Ta6Ru7 (10-11) (space group R-3m, no. 166), 13.1 Å thick | HISS | calculated VBM–CBM gap: 0.0 eV
CaIrCoSi2 (100) (space group I-4m2, no. 119), 5.9 Å thick | HSEsol | calculated VBM–CBM gap: 0.0 eV
Lu2MoO6 (space group I-42m), (101) surface, 15.4 Å film | r2SCAN+rVV10 | calculated VBM–CBM gap: 3.4 eV
Cs3F2Cl (10-10) (space group P-3m1, no. 164), 15.2 Å thick | HISS | calculated VBM–CBM gap: 5.9 eV